Calculated properties

| Formula | System | Functional | Remark | Result |
|---|---|---|---|---|
| a Si vacancy near the interface of SiO2 on Si(111) | 0.7 Å into the Si from interface 2, at a site bonded to 1 O + 3 Si | hybrid DFT (HSE06) | one site in one model; not converged with the cell's size; this method missed its lab check | ε(0/-1) − E_VBM, Si 0.88 eV; (0/-1) charge transition level below the CBM of Si 0.24 eV; (0/-1) charge transition level above the a-SiO2 VBM 4.53 eV; Ec − E(0/-1), amorphous SiO2 2.94 eV |
| a Si dangling bond (backed by three Si) with B in place of the Si near the interface of HfSiO4 on Si(001) | 0.6 Å into the Si from interface 2, the lower (001) face of Si against HfSiO4 | TASK | one site in one model; the same calculation in HSE06 missed its lab check | ε(0/-1) − E_VBM, Si 0.85 eV |